At the HSE06 level, Ag$_2$MgSiS$_4$ (Fmm2) shows an onset of the high-absorption region (α ≥ 10/μm) of 4.278 eV, a R at 589 nm of 15.31 %, a real part of the complex refractive index at 589 nm of 2.285, an extinction coefficient at 589 nm of 0.000, a real part of the complex refractive index at 193 nm of 2.506 and an extinction coefficient at 193 nm of 1.103.
According to r2SCAN, CuCd2InS4 (Fmm2) has an onset of the high-absorption region (α ≥ 10/μm) of 2.240 eV, a R at 589 nm of 23.51 %, a real part of the complex refractive index at 589 nm of 2.831, an extinction coefficient at 589 nm of 0.356, a real part of the complex refractive index at 193 nm of 2.390 and an extinction coefficient at 193 nm of 1.673.
According to r2SCAN, TaSrNO$_2$ (Ima2) has an onset of the high-absorption region (α ≥ 10/μm) of 2.438 eV, a R at 589 nm of 22.27 %, a real part of the complex refractive index at 589 nm of 2.759, an extinction coefficient at 589 nm of 0.262, a real part of the complex refractive index at 193 nm of 2.014 and an extinction coefficient at 193 nm of 1.097.
According to mTASK, rock-salt cadmium(II) sulfide (Fm$\bar{3}$m) has an onset of the high-absorption region (α ≥ 10/μm) of 3.753 eV, a R at 589 nm of 19.66 %, a real part of the complex refractive index at 589 nm of 2.593, an extinction coefficient at 589 nm of 0.000, a real part of the complex refractive index at 193 nm of 1.480 and an extinction coefficient at 193 nm of 2.355. In the lab, CdS (greenockite) shows a refractive index of 2.43 (at 671 nm, lithium light).
At the r2SCAN level, Sc$_4$C$_3$ (I$\bar{4}$3d) shows an onset of the high-absorption region (α ≥ 10/μm) of 1.477 eV, a R at 589 nm of 45.53 %, a real part of the complex refractive index at 589 nm of 4.378, a real part of the complex refractive index at 193 nm of 2.243 and an extinction coefficient at 193 nm of 1.983.
At the DD-RSH-CAM level, V$_2$Ta$_2$PbO$_{11}$ (R$\bar{3}$m) shows an onset of the high-absorption region (α ≥ 10/μm) of 5.777 eV, a R at 589 nm of 11.49 %, a real part of the complex refractive index at 589 nm of 2.026, an extinction coefficient at 589 nm of 0.000, a real part of the complex refractive index at 193 nm of 2.862 and an extinction coefficient at 193 nm of 0.862.
According to HSE06, GaAl$_5$N$_5$P (R3) has an onset of the high-absorption region (α ≥ 10/μm) of 4.859 eV, a R at 589 nm of 15.15 %, a real part of the complex refractive index at 589 nm of 2.275, an extinction coefficient at 589 nm of 0.000, a real part of the complex refractive index at 193 nm of 2.707 and an extinction coefficient at 193 nm of 0.785.
According to SCAN, AlBaSiH (P3m1) has an onset of the high-absorption region (α ≥ 10/μm) of 1.556 eV, a R at 589 nm of 43.35 %, a real part of the complex refractive index at 589 nm of 4.577, an extinction coefficient at 589 nm of 1.101, a real part of the complex refractive index at 193 nm of 0.872 and an extinction coefficient at 193 nm of 1.830.
At the M11-L level, La2VAsO8 (I-4m2) shows an onset of the high-absorption region (α ≥ 10/μm) of 4.298 eV, a R at 589 nm of 11.38 %, a real part of the complex refractive index at 589 nm of 2.018, an extinction coefficient at 589 nm of 0.000, a real part of the complex refractive index at 193 nm of 2.353 and an extinction coefficient at 193 nm of 0.528.
At the r2SCAN level, a substitutional oxygen impurity at the carbon site ($\mathrm{O_{C}}$) in 2H-carborundum (1 out of 18) shows an onset of the high-absorption region (α ≥ 10/μm) of 1.223 eV, a R at 589 nm of 18.59 %, a real part of the complex refractive index at 589 nm of 2.472, an extinction coefficient at 589 nm of 0.302, a real part of the complex refractive index at 193 nm of 3.698 and an extinction coefficient at 193 nm of 1.410.
At the HSE06 level, Sr2Sc2Ag2Te3Se3 (Amm2) shows an onset of the high-absorption region (α ≥ 10/μm) of 2.506 eV, a R at 589 nm of 28.07 %, a real part of the complex refractive index at 589 nm of 3.251, an extinction coefficient at 589 nm of 0.086, a real part of the complex refractive index at 193 nm of 1.981 and an extinction coefficient at 193 nm of 1.854.
According to SCAN0, MgTeO4 (F-43m) has an onset of the high-absorption region (α ≥ 10/μm) of 6.810 eV, a R at 589 nm of 2.602 %, a real part of the complex refractive index at 589 nm of 1.385, an extinction coefficient at 589 nm of 0.000, a real part of the complex refractive index at 193 nm of 1.634 and an extinction coefficient at 193 nm of 0.015.
At the r2SCAN+rVV10 level, Au$_4$CsRbAs$_2$ (F222) shows an onset of the high-absorption region (α ≥ 10/μm) of 1.303 eV, a R at 589 nm of 42.55 %, an extinction coefficient at 589 nm of 2.192, a real part of the complex refractive index at 193 nm of 1.408 and an extinction coefficient at 193 nm of 1.093.
At the M11 level, AgNCO (P2$_1$/m) shows an onset of the high-absorption region (α ≥ 10/μm) of 8.967 eV, a R at 589 nm of 6.849 %, a real part of the complex refractive index at 589 nm of 1.709, an extinction coefficient at 589 nm of 0.000, a real part of the complex refractive index at 193 nm of 1.879 and an extinction coefficient at 193 nm of 0.000.
At the HSE06 level, ScGa3N4 (P-43m) shows an onset of the high-absorption region (α ≥ 10/μm) of 4.525 eV, a R at 589 nm of 15.56 %, a real part of the complex refractive index at 589 nm of 2.303, an extinction coefficient at 589 nm of 0.000, a real part of the complex refractive index at 193 nm of 3.281 and an extinction coefficient at 193 nm of 1.056.
According to BEEF-vdW, GaAlAg$_2$SSe$_3$ (P1) has an onset of the high-absorption region (α ≥ 10/μm) of 2.455 eV, a R at 589 nm of 26.02 %, a real part of the complex refractive index at 589 nm of 3.065, an extinction coefficient at 589 nm of 0.220, a real part of the complex refractive index at 193 nm of 2.104 and an extinction coefficient at 193 nm of 1.959.
At the r2SCAN0 level, Sc$_4$SiGe$_3$O$_{14}$ (R$\bar{3}$m) shows an onset of the high-absorption region (α ≥ 10/μm) of 7.402 eV, a R at 589 nm of 9.781 %, a real part of the complex refractive index at 589 nm of 1.910, an extinction coefficient at 589 nm of 0.000, a real part of the complex refractive index at 193 nm of 2.251 and an extinction coefficient at 193 nm of 0.000.
At the MS-PBEl level, Mg2Si (Fm-3m) shows an onset of the high-absorption region (α ≥ 10/μm) of 2.353 eV, a R at 589 nm of 44.86 %, a real part of the complex refractive index at 589 nm of 5.057, an extinction coefficient at 589 nm of 0.040 and an extinction coefficient at 193 nm of 2.143. In experiments on it, the refractive index is 4 (at 550 nm, approximate value).
According to r2SCAN, zinc-blende GaN (F-43m) has an onset of the high-absorption region (α ≥ 10/μm) of 3.841 eV, a R at 589 nm of 19.00 %, a real part of the complex refractive index at 589 nm of 2.545, an extinction coefficient at 589 nm of 0.020, a real part of the complex refractive index at 193 nm of 2.871 and an extinction coefficient at 193 nm of 0.913. Measurements on it find a refractive index of 2.5 (zincblende, at 413 nm).
At the r2SCAN level, AgNa$_2$AsS$_4$ (Pmn2$_1$) shows an onset of the high-absorption region (α ≥ 10/μm) of 2.408 eV, a real part of the complex refractive index at 589 nm of 2.602, a real part of the complex refractive index at 193 nm of 2.147 and an extinction coefficient at 193 nm of 0.759.
At the HSE06 level, ordered Cd₂Zr₀.₅Ti₀.₅O₄ (P222₁) shows an onset of the high-absorption region (α ≥ 10/μm) of 4.281 eV, a R at 589 nm of 12.66 %, a real part of the complex refractive index at 589 nm of 2.104, an extinction coefficient at 589 nm of 0.000, a real part of the complex refractive index at 193 nm of 2.127 and an extinction coefficient at 193 nm of 0.895.
At the MS-B86bl level, TiZrCu$_6$Li$_2$Te$_8$ (F$\bar{4}$3m) shows an onset of the high-absorption region (α ≥ 10/μm) of 1.804 eV, a R at 589 nm of 38.98 %, a real part of the complex refractive index at 589 nm of 3.900, an extinction coefficient at 589 nm of 1.248, a real part of the complex refractive index at 193 nm of 2.040 and an extinction coefficient at 193 nm of 1.893.
At the PBEsol level, Si$_2$N$_2$O (disilicon dinitride oxide) (Cmc2$_1$) shows an onset of the high-absorption region (α ≥ 10/μm) of 6.395 eV, a R at 589 nm of 9.641 %, a real part of the complex refractive index at 589 nm of 1.901, an extinction coefficient at 589 nm of 0.000, a real part of the complex refractive index at 193 nm of 2.565 and an extinction coefficient at 193 nm of 0.162. In experiments on it, the refractive index is 1.74 (sinoite, at 589 nm, least principal value).
According to HSE06, PbHg$_2$BeS$_4$ (P$\bar{4}$2m) has an onset of the high-absorption region (α ≥ 10/μm) of 2.342 eV, a R at 589 nm of 27.39 %, a real part of the complex refractive index at 589 nm of 3.194, an extinction coefficient at 589 nm of 0.073, a real part of the complex refractive index at 193 nm of 1.838 and an extinction coefficient at 193 nm of 1.764.